First-principles data

reaction Ru(dmbd)(CO)3* + O* → Ru(CO)3* + CH3C(CH2)C(CH2)(CH3)O* on Ru(0001) precovered with 5.0 O per nm², 1.59 nm² cell, dmbd: 2,3-dimethylbutadiene by harmonic transition-state theory on r2SCAN+rVV10//rev-vdW-DF2 (remark: the same calculation in rev-vdW-DF2 missed its lab check on clean surfaces' barriers; only an estimate, as no saddle converged; may be too fast, as any rise to the separated fragments isn't counted) -> lg(k_f/s⁻¹) at 200 °C, site-normalised, unit coverages -23.2, lg(k_f/s⁻¹) at 300 °C, site-normalised, unit coverages -16.4, lg(k_f/s⁻¹) at 400 °C, site-normalised, unit coverages -11.5